Calculated properties

crystal	symmetry	case	functional	result
K2AlF5·H2O	Cmcm	Si on Al's site, in the growth that favours it most	r2SCAN with HSE06 band edges	formation energy at the VBM for charge state +1 -2.90 eV
TaLiO<sub>3</sub>	Pnma, no. 62	Ti-for-Ta substitution, under the most favorable growth conditions for the defect	r2SCAN with HSE06 band edges	formation energy at the VBM for charge state 0 1.77 eV; formation energy at the VBM for charge state -1 2.63 eV
γ-Si<sub>3</sub>N<sub>4</sub>	-	interstitial Si, under the most favorable growth conditions for the defect	r2SCAN with HSE06 band edges	formation energy at the VBM for charge state +3 0.89 eV
Zr<sub>2</sub>ON<sub>2</sub>	P1, no. 1	interstitial Zr, under the most favorable growth conditions for the defect	r2SCAN with HSE06 band edges	formation energy at the VBM for charge state +3 0.36 eV